## Si, Si interstitial next to Ge at a substitutional site (Si_i–Ge_Si), charge +1, spin 1/2, about Cs symmetry, nucleus: Si with 4 Si at 2.35 to 2.37 Å, 4.48 Å from the atom with the most spin, mean of 2 alike
HSE06 results
remark: this charge is never the stable one
net unpaired spin inside the atomic Voronoi polyhedron: 0.026 electrons
atomic s spin population ρs (PAW sphere): 0.007 electrons
p-orbital spin population in the atom's PAW sphere: 0.008 electrons

## low quartz (SiO2), substitutional C on the O site (C_O), charge -1, spin 1/2, about C1 symmetry, nucleus: Si with 3 O at 1.65 to 1.66 Å and 1 C at 1.74 Å, 1.74 Å from the atom with the most spin
r2SCAN on HSE06 geometries results
net unpaired spin inside the atomic Voronoi polyhedron: 0.038 electrons

## ferroelectric orthorhombic HfO2, O monovacancy next to substitutional N on the O site (V_O–N_O), charge 0, spin 1/2, on the O site with 3 Hf at a mean 2.10 Å and the O site with 4 Hf at a mean 2.18 Å, about C1 symmetry, nucleus: Hf with 5 O at 2.03 to 2.24 Å and 1 N at 2.07 Å, 3.94 Å from the atom with the most spin
r2SCAN on HSE06 geometries results
remark: the electron may be partly the host's own
net unpaired spin inside the atomic Voronoi polyhedron: 0.133 electrons

## 4H-SiC (P63mc), substitutional O on the C site next to substitutional O on the C site (O_C–O_C), 4H polytype, charge -1, spin 1/2, on the hexagonal site of C and the hexagonal site of C, about C1 symmetry, nucleus: Si with 1 O at 1.86 Å and 3 C at 1.92 to 1.94 Å, with the most spin
PBEsol on HSE06 geometries results
net unpaired spin inside the atomic Voronoi polyhedron: 0.195 electrons

## β-Si3N4 (P63/m), substitutional Sb on the N site (Sb_N), charge +1, spin 1/2, on the N site with 3 Si at a mean 1.74 Å, about Cs symmetry, nucleus: Si with 3 N at 1.72 to 1.77 Å and 1 Sb at 2.41 Å, 2.41 Å from the atom with the most spin, mean of 2 alike
DD-PBE0 on HSE06 geometries results
remark: this charge is never the stable one
net unpaired spin inside the atomic Voronoi polyhedron: 0.017 electrons